Calculations on amorphous Sb$_{21}$Se$_{79}$ with a learned potential (remark: the network and its density may be an artifact of the potential) yield a mean coordination of 2.271.
With r2SCAN+rVV10, we obtain for single-layer SnSe on a Cr(110) electrode (remark: the sheet didn't stay whole) a spacing of 1.948 Å.